Within optB88-vdW//rev-vdW-DF2, CHCNCH(ads) → CHNC(ads) + CH(ads) on Ir(111) (remark: the same calculation in rev-vdW-DF2 missed its lab check) is found to have a barrier height from the adsorbed reactant to the transition state of 1.25 eV.

Within harmonic transition-state theory on optB88-vdW//rev-vdW-DF2, the reaction Ru(cymene)* → Ru(cyclo[C(CH(CH3)2)CHCHC(CH2)CHCH])* + H* on Ru(0001) (cymene: p-cymene) (remark: the same calculation in rev-vdW-DF2 missed its lab check on barriers) is found to have a 200 °C forward rate constant, log10(k/s⁻¹) of 3.8, a 300 °C forward rate constant, log10(k/s⁻¹) of 5.3, a 400 °C forward rate constant, log10(k/s⁻¹) of 6.5 and a common logarithm of the rate constant of the back reaction in s⁻¹ per site, at 300 °C and unit coverages of 2.6.